[DFT (PBEsol)] Ag₂Ti₄O₉ (P1̄): shear modulus = 33 GPa, Young's modulus = 86 GPa
[r2SCAN+U] Ba₂Sr₃V₃O₁₃ (P1̄): shear modulus = 33 GPa, Young's modulus = 85 GPa
[DFT (r2SCAN)] Ba₃Nb₃₂VO₅₆ (P1) (remark: the magnetic order is undecided): magnetic moment = 0.03 μB per atom
[r2SCAN0] PtSi15O32 (C2/m): volume = 7.9 Å³ per atom
[hybrid DFT (HSE06)] Ac₂O₃ (Ia3̄): magnetic moment = 0.00 μB per atom
[hybrid DFT (HSE06)] Hg2Be2AuAlTe6 (C2): computed band gap = 1.50 eV
[DFT (r2SCAN)] Nb (Pmma): formation energy = 0.04 eV per atom
[r2SCAN+rVV10] Sc₄N₃Br (P6₃/mmc): bulk modulus = 136 GPa
[DFT (r2SCAN)] Sr₂TeF₂ (I4/mmm): volume = 22.8 Å³ per atom
[r2SCAN+rVV10] NaLiMgSiTe₄ (I4̄): volume = 31.4 Å³ per atom
[OFR2] NiBi₂ (P6₃/mmc): volume = 24.0 Å³ per atom
[r2SCAN+rVV10] CsCo₄Ge₃ (P4/mmm): density = 6.49 g/cm³, energy above competing phases = 280 meV/atom, cohesive energy = 3.99 eV/atom, states at Fermi level = 0.52 per eV per atom
[DFT (r2SCAN)] Pt3Sn4Se4 (P1): magnetic moment = 0.00 μB per atom
[r2SCAN+rVV10] K5In4Br9 (I4/mmm): magnetic moment = 0.00 μB per atom
[DFT (r2SCAN)] Cs4Ga4TeSe7 (P1): magnetic moment = 0.00 μB per atom
[DFT (r2SCAN)] Mg15PtO16 (P42/mmc), (101) surface (remark: perhaps lowered by a distortion): surface energy = 0.18 J/m²
[r2SCAN+rVV10] orthorhombic perovskite BaZrS₃, neutral vacant S site, S-rich: formation energy = 3.02 eV
[hybrid DFT (HSE06)] B₄AsP₃ (I4̄2m): bulk modulus in HSE06 = 167 GPa, shear modulus in HSE06 = 165 GPa, Young's modulus in HSE06 = 373 GPa
[DFT (r2SCAN)] Li₅Cd₂N₃ (R3̄m): bulk modulus = 76 GPa
[the study of a defect in HSE06 (with r2SCAN's lattice and size correction)] ZnAlSiN₃ (P2₁), vacant N site: defect's donor level by HSE06, below the conduction-band bottom = 1.43 eV, defect's acceptor level by HSE06, above the valence-band top = 3.94 eV, distance of the anion vacancy's deepest level from a band edge, by HSE06 = 1.43 eV
[DFT (r2SCAN)] ScHf₇N₁₀ (Pm), (103) surface plane: surface energy = 1.41 J/m²
[DFT (r2SCAN)] KMnS₂ (I4̄2d): volume = 23.9 Å³ per atom
[DFT (r2SCAN)] Mn₃Al (I4/mmm), neutral vacant Mn site, Mn-rich: formation energy = 1.79 eV
[DFT (PBEsol)] Nd2NiIn (Cmcm), (111) surface, no spin: surface energy = 0.98 J/m²
[DFT (r2SCAN)] Ba4SiTe2 (I-42d), (103) surface (remark: may be polar): surface energy = 0.48 J/m²
[DFT (r2SCAN)] Ta3Co2OsN (Fd-3m): bulk modulus = 284 GPa
[r2SCAN+rVV10] Li₄MgSiTe₄I₂ (C222): shear modulus = 9 GPa, Young's modulus = 25 GPa
[r2SCAN+rVV10] Rb₂SbH (I4mm): volume = 41.0 Å³ per atom
[DFT (r2SCAN)] CsSc3Te4 (R-3m), (0001) surface: surface energy = 0.34 J/m²
[DFT (r2SCAN)] Fe₈AuAl (R3m): formation energy = -0.05 eV per atom
[DFT (r2SCAN)] K₂Ta₃Se₆ (P6̄2m): formation energy = -1.12 eV per atom
[DFT (r2SCAN)] Y₅Pt₂In₄ (Pbam), neutral vacant Pt site: change of the net moment by a vacancy = 0.00 μB